First-principles data

[DD-PBE0 on HSE06 geometries] c-Si, point defect Nb_Si, charge 0, spin 1/2, about D2d symmetry, nucleus: Si with 4 Si at 2.35 to 2.36 Å, 7.7 Å from the atom with the most spin, mean of 8 alike (remark: the isotropic part lacks core polarization): isotropic hyperfine interaction with the ²⁹Si nucleus = -1.58 MHz, ²⁹Si anisotropic hyperfine parameter b (with A∥ = a + 2b) = 0.08 MHz